| Formula | System | Theory | Remark | Result |
|---|---|---|---|---|
| the gas-phase abstraction WO2Cl2 + CH3 → WO2Cl + CH3Cl | - | transition-state theory with Eckart tunneling on r²SCAN-D4//ωB97X-D3(BJ) | not checked against measurements; strong spin-orbit coupling is left out | log10 of the rate constant in cm³ molecule⁻¹ s⁻¹ (100 °C, high-pressure limit) -24.9; log10 of the rate constant in cm³ molecule⁻¹ s⁻¹ (200 °C, high-pressure limit) -21.4; log10 of the rate constant in cm³ molecule⁻¹ s⁻¹ (300 °C, high-pressure limit) -19.2; log10 of the rate constant in cm³ molecule⁻¹ s⁻¹ (400 °C, high-pressure limit) -17.6 |
| H_i in a-InGaZnO$_4$ (quench rate 3 K/ps) | model 8 (168 atoms/cell), Fermi level at E$_C$, reservoir ½H$_2$ | HSE06 | a learned potential made the glass; not checked against measurements; includes a lasting rearrangement of the glass | formation energy at the most stable site (charge -1, as a hydroxyl beside two trapped electrons) 0.56 eV |
| surface dissociation step N$_2$H$_4$(ad) → 2 NH$_2$(ad) on ruthenium(10$\bar{1}$5) | - | r²SCAN+rVV10//rev-vdW-DF2 | not checked against measurements | reaction energy (each species adsorbed separately) -2.54 eV |
| amorphous AlOF | reaction Al* + 3 F* + CH3OH(g) → Al vacancy + AlF2(OCH3)(g) + HF(g) at a top Al atom (originally bonded to 4 F and 2 O), in a rebuilt form of the surface, 1.39 nm² cell | HSE06-D3(BJ)//r²SCAN+rVV10 | r2SCAN+rVV10 missed its lab check on which materials etch; one site of one small amorphous model | overall reaction energy per atom removed 5.73 eV |